DFT results

Within HSE06, Ag on Ga's site in β-Ga2O3 (C2/m) (on the Ga site with 6 O neighbours at a mean 2.00 Å, net spin 2 μB at charge 0 and 1 μB at charge -1) (remark: the host also self-traps holes; such barriers missed their lab check, and real ones can be far lower) is found to have a ΔE_b for hole capture, q = -1 (classical, from potential energy curves along the configuration coordinate) of 0.56 eV and a Marcus activation energy for hole capture by the defect in charge state -1 of 0.41 eV.
Within HSE06, a fluorine–aluminum defect pair (F_O–Al_Hf) in m-hafnium oxide (charge +1, spin 1/2, on the O site with 3 Hf at a mean 2.08 Å, about C1 symmetry, nucleus: O with 1 Al at 1.94 Å and 3 Hf at 2.23 to 2.67 Å, 2.4 Å from the atom with the most spin) (remark: a lower, rearranged state exists) is found to have an isotropic hyperfine interaction with the oxygen-17 nucleus of -31.4 MHz, a uniaxial hyperfine constant b of the oxygen-17 nucleus (A∥ = a + 2b) of -28.9 MHz, a C_Q(¹⁷O) of -3.11 MHz, a quadrupolar asymmetry parameter η_Q of 0.83, a ∫(ρ↑ − ρ↓) dV over the atom's Voronoi cell of 0.175 electrons and a local s-channel spin population (PAW-sphere projection) of 0.005 electrons.
Within PBEsol on rescaled r2SCAN geometries, the defect complex of Al_Si with off-centre O_Ni in nickel monosilicide (Pnma, #62) (MnP-type, 96-site supercell, pair separation 1.85 Å, lattice-site separation 2.31 Å, no common host neighbors, O coordinated by 2 Si) (remark: not checked against measurements; may include binding to the vacancy beside O) is found to have a binding energy (positive for attraction) of 0.589 eV.
A germanium–carbon defect pair (Ge_Si–C_Si) in β-silicon nitride (in the q = -2 charge state) was studied in r²SCAN (remark: such values missed their lab check), where its Si 2p XPS binding energy shift from the pristine host (initial-state approximation, one atom 2.8 Å away from the defect center) equals -0.81 eV, its N 1s XPS binding energy shift from the pristine host (initial-state approximation, one atom 2.9 Å away from the defect center) equals -0.71 eV, its Si 2p XPS binding energy shift from the pristine host (initial-state approximation, one atom 3.0 Å away from the defect center) equals -2.02 eV, its N 1s XPS binding energy shift from the pristine host (initial-state approximation, one atom 3.0 Å away from the defect center) equals -0.70 eV, its initial-state N 1s ΔBE referenced to the defect-free host (1 atom, distance to defect center 3.3 Å, algebraic minimum over 2 nonequivalent sites at that distance) equals -1.30 eV and its initial-state chemical shift of the nitrogen 1s binding energy, referenced to the perfect lattice, for the atom with the higher value of 2 distinct kinds lying 3.3 Å from the centre of the defect equals -0.81 eV.
the aqueous cleavage of the Si-O bond of Si(OSiH3)2(CH3)-OSiH3 (a cluster model of a low-k organosilicate) by water (helped by NH4⁺) (3 further explicit waters, etchant at 1 mol/L, associative path) was studied in ωB97M-V/SMD//B3LYP-D4 (remark: this method missed its lab check), where its electronic energy of the reactant complex relative to the isolated reactants equals -32.0 kJ mol⁻¹, its electronic energy ΔE of transition state 1 (2 hydrogen transfers and Si–O bond formation) referenced to the free reactants equals 43.0 kJ mol⁻¹, its E_elec rel. to isolated reactants (INT, adduct) equals 34.2 kJ mol⁻¹, its ΔE(TS2, Si–O cleavage + H transfer) vs. separated reactants equals 34.1 kJ mol⁻¹ and its product complex (PC) electronic energy relative to infinitely separated reactants equals -27.9 kJ mol⁻¹.
Within r²SCAN, Pd substituting for Ru at the (110) antiphase boundary in ruthenium aluminide (Pm-3m, #221) (fault vector 1/2[1-11], slid laterally off the ideal configuration) is found to have a nearest-neighbor distance of Pd on the site nearest the fault plane of 2.581 Å, a shortest bond length of Pd in the bulk-like region away from the fault of 2.632 Å and a relaxation volume at a bulk-like site far from the fault plane of 1.0 Å3.
Within r2SCAN with semicore states, a Zn atom (bonded to 4 O at 1.85 to 2.18 Å) in amorphous InGaZnO4 of low density (4.75 g/cm³) (defect-free, quenched sample 3) (remark: such values missed their lab check; a learned potential made the glass) is found to have a ⁶⁷Zn NQCC (C_Q) of -37.1 MHz.
Within r²SCAN, the N dopant at the O site of amorphous In-Ga-O with cation ratio In:Ga = 1:1 (parent site O, CN = 4: Ga (2.02 Å), In (2.09, 2.17, 2.33 Å)) (remark: a learned potential made the glass; not checked against measurements, and a related check on crystals missed; one site in one model) is found to have an energy change on filling the oxygen vacancy from ½N2 (charge 0 before and -1 after, Fermi level at the conduction band edge, negative if favourable) of -0.06 eV and an energy change on filling the oxygen vacancy from ½N2 (charge +2 before and -1 after, Fermi level at the conduction band edge, negative if favourable) of -1.13 eV.
Within rev-vdW-DF2, the reaction CO* → C* + O* on Ni-terminated δ-Ni2Si(100) (axes b < a < c) (remark: not checked against measurements) is found to have a reaction energy with each species adsorbed separately of 1.30 eV.
Si substituting for In near the a-HfO2/a-In2O3 interface (at a depth of 3.1 Å in amorphous In2O3 from interface 1) was studied in TASK (remark: one site in one model; one charge is only metastable; the glass itself may hold the carrier; includes a wider rearrangement of the stack; the same calculation in HSE06 missed its lab check), where its E(+2/+1) − E_V, with E_V of amorphous In2O3 equals -0.26 eV.
The reaction SiMe2(tBu)(NMe2) → SiMe2(tBu)* + NMe2* (SiMe2(tBu)(NMe2) = (tert-butyl)(dimethylamino)dimethylsilane) on clean Ru(0001) surface (1.01 nm² supercell) was studied in optB88-vdW//r2SCAN+rVV10 (remark: not checked against measurements), where its energy change from isolated reactants to adsorbed products, surface annealed equals -1.76 eV.
Within B2GP-PLYP-D3(BJ)//ωB97X-D3(BJ), the gas-phase dissociative ionization e⁻ + Ni(CO)(CNMe) → Ni(CO) + CNMe⁺ + 2 e⁻ (CNMe: methyl isocyanide) (remark: not checked against measurements) is found to have a minimum energy thermochemically required for the reaction at 0 K of 13.54 eV.
Within scalar-relativistic Hartree-Fock, an isolated pair of neutral Mn and Y atoms (lowest electronic state found, spin-unrestricted) (remark: unlike r2SCAN's) is found to have a net number of unpaired electrons at 1.4 Å of 2, a net number of unpaired electrons at 1.6 Å of 4, a net number of unpaired electrons at 1.8 Å of 4, a net number of unpaired electrons at 2 Å of 4 and a net number of unpaired electrons at 2.2 Å of 4.
The reaction H* + H* → H2(g) (recombinative desorption) at the two atoms of one dimer (Si-H and Si-H) on Si(001)-(2×1)-H surface in which the nearest equivalent top-layer site not bonded to the reaction site holds one Sb atom (no H bonded to Sb, surface unit cell of 2.36 nm²) was studied in HSE06-D3(BJ)//r2SCAN+rVV10 (remark: not checked against measurements), where its ΔE_rxn (separated products) equals 2.20 eV, its surface reaction energy excluding product desorption equals 2.11 eV and its energy cost of desorbing the gaseous product from the surface equals 0.09 eV.
Within r2SCAN+rVV10, one zinc atom on free-standing monolayer 1H-MoS2 with a vacancy of one molybdenum and all its six sulfur neighbours (remark: not checked against measurements; the empty opening is metastable; the atom falls into the opening, which then holds it; leaving the opening costs more) is found to have a penetration barrier through the sheet from the landing site of 0.00 eV.
an unsupported ultrathin film of rutile-phase GeO2 (P42/mnm) consisting of 2 cation planes parallel to (100) (pristine surface) was studied in r2SCAN+rVV10 (remark: not checked against measurements; the film left that phase as it relaxed, and what it became depends on the search; the k-mesh can miss a band edge), where its E_vac − E_VBM averaged over both surfaces equals 8.25 eV, its E_vac − E_CBM averaged over both faces equals 4.44 eV and its calculated E_gap (counting any surface states) equals 3.8 eV.
Within ωB97M(2) with measured sublimation enthalpies, conversion of one MoBr4(g) with 2 CH3CH2OH(g) to Mo(s), releasing 2 CH3CHO(g) and 4 HBr(g) (remark: the same calculation in ωB97M-V missed its lab check) is found to have an enthalpy of reaction at 298 K of 1.63 eV.
Within one-shot HSE06 on r2SCAN+rVV10 orbitals and geometries, a vacuum-separated ZrO2 (100) slab containing 5 cation planes and constructed from the cubic structure (space group Fm-3m) (bare surfaces, constrained to its original symmetry) (remark: not checked against measurements; keeps its phase only while its symmetry is held; the k-mesh can miss a band edge) is found to have an E_vac − E_VBM averaged over both surfaces of 8.19 eV, an E_vac − E_CBM averaged over both faces of 3.50 eV and a calculated E_gap (counting any surface states) of 4.7 eV.
Within r2SCAN-D4//ωB97X-D3(BJ), the gas-phase electron-impact dissociative ionization e + PtOF → PtF⁺ + O + 2e (remark: not checked against measurements; a ground state's spin is unsure) is found to have a minimum energy thermochemically required for the reaction at 0 K of 14.71 eV.
diamond-cubic Si (Fd-3m) with 3.12% of its atoms replaced by Al (1.5×10²¹ cm⁻³) (periodic doping, neutral charge state, lattice vectors held at pristine r2SCAN values, -43m symmetry at the dopant) was studied in r²SCAN (remark: not checked against measurements), where its average distance from Al to its nearest neighbors equals 2.422 Å, its off-site displacement of the aluminum atom equals 0.00 Å and its average nearest-neighbor distance of the replaced atom in the undoped crystal equals 2.357 Å.
Within RPBE//rev-vdW-DF2, the reaction AlH(N(CH3)3)* → AlH* + N(CH3)3* on Al-terminated θ-CuAl2(001) is found to have an activation energy from the adsorbed reactant of 0.54 eV.
A surface Al atom (bonded to 5 O; 1.5 Å below the adsorbate-free surface's top heavy atom) beside intact adsorbed BCl3 on clean α-Al2O3(0001) surface (areal coverage of 0.73 per square nanometer) was studied in HSE06 ΔSCF on r2SCAN+rVV10 geometries (remark: its lab check passed, but had no case like this; at best metastable, as a reacted form is lower; a bond of the surface opens), where its ΔE_B(Al 2p3/2) relative to the substrate line equals 0.31 eV.
Within r²SCAN, C on O's site next to interstitial H in HfZrO4 (Pc) (polar orthorhombic phase, Hf and Zr in alternate (001) planes, charge +1, at a 3-fold site of O, C1 symmetry, local vibrational mode: the 3rd highest of 4, a bend or wag of H across its bond to C) (remark: the structure may be metastable in r2SCAN) is found to have a fraction of the mode's kinetic energy localized on the defect's H atom of 0.51 and a fraction of the mode's kinetic energy localized on the defect's C atom of 0.43.
a single Pt adatom on suspended graphene with one C vacancy, biaxially stretched by 6% (adatom at its binding site) was studied in r2SCAN+rVV10, where its electrons lost by Pt according to Bader charge analysis equals 0.38 e, its atomic moment of platinum by Hirshfeld analysis equals 0.00 Bohr magnetons, its net spin magnetization equals 0 Bohr magnetons and its r_min(Pt–C) equals 1.92 Å.
Cl on C's site next to N on C's site in 4H-SiC (P63mc) (4H polytype, charge +2, C1 symmetry) was studied in HSE06 at r2SCAN's lattice, where its mean separation of the defect's nitrogen atom from 3 neighbouring silicon atoms equals 1.762 Å.
Within rev-vdW-DF2, an ordered monolayer of the aminosilane C15H36N2Si (O-H* + R-SiMe2(NMe2) → O-SiMe2R* + HNMe2, R = 11-aminoundecyl) on α-cristobalite SiO2(101) with 4.9 single silanols per nm² (2.45 molecules per nm², 2 per cell) (remark: this kind of calculation missed its lab check; such changes were mostly too negative) is found to have a ΔWF upon coating (vacuum-level offset, band bending not included) of -1.52 eV.
Within a collision-limit estimate on CCSD(T)//PBE0-D3(BJ), the gas-phase reaction Sc(SiH3)3 → Sc(SiH3)2 + SiH3 (remark: not checked against measurements; the program warned about an electronic state) is found to have a log10 of an upper bound on the high-pressure rate constant in s⁻¹ at 200 °C of -8.6, a log10 of an upper bound on the high-pressure rate constant in s⁻¹ at 300 °C of -4.2 and a log10 of an upper bound on the high-pressure rate constant in s⁻¹ at 400 °C of -1.1.
a 3-atom Ir cluster on Ag(111) (lowest form found, unreacted with the surface) was studied in RPBE (remark: the same calculation in r2SCAN+rVV10 missed its lab check), where its average adatom–adatom binding energy per atom of the cluster, isolated-adatom reference (positive = attractive) equals 1.40 eV, its energy to remove one atom from the cluster as an isolated adatom equals 2.17 eV, its energy per atom above the bulk-metal reference equals 2.53 eV and its binding energy per atom relative to free atoms (positive = bound) equals 4.00 eV.
O segregant at the Ta-terminated Rh(111)/WC-type TaN(0001) coincidence interface (one solute atom per 1.00 nm², with TaN strained 1.5% and 1.5% to fit a 16:13 surface-cell match at 13.9° rotation) was studied in r²SCAN (remark: not checked against measurements; an idealized interface, with no sites tried inside the TaN; the host has moments that may be an artifact; the conductor would break within itself first), where its free-surface segregation energy (interstitial, bulk Rh reference, solute on the Rh fracture face, negative = binding) equals -3.23 eV.
Within ωB97X-D3(BJ), gaseous MoO(OMe) (name: methoxooxomolybdenum) is found to have a Hirshfeld charge on Mo of 0.60 e, a charge from Hirshfeld population analysis on the lone O bound to the central Mo of -0.40 e, a methoxy group Hirshfeld charge q(OMe) of -0.20 e, a Hirshfeld spin population on the Mo atom of 2.91, a spin population (Hirshfeld) of the terminal oxygen attached to the central molybdenum of 0.03 and a Hirshfeld spin population on the methoxo ligand of 0.06.
the 3rd TS for Ge-Sn cleavage with HF2⁻(aq) as the etching species and the Ge(OH)3-SnH3 cluster standing in for GeSn (3 further explicit waters, etchant at 1 mol/L, associative path; at this point: Ge-F forms and H transfer) was studied in B3LYP-D4/C-PCM, where its germanium–tin separation along the bond to the leaving group equals 4.540 Å, its imaginary-mode frequency ν_i (magnitude) equals 167 cm-1, its Ge···F distance for the bond being formed equals 2.394 Å and its attack angle relative to the bond to the leaving group equals 63 degrees.
Within r2SCAN-D4//PBE0-D3(BJ), the gas-phase reaction GeH3(NEtMe) → GeH2(NEtMe) + H is found to have a bond dissociation energy at 298 K (as an enthalpy) of 312.8 kJ mol⁻¹.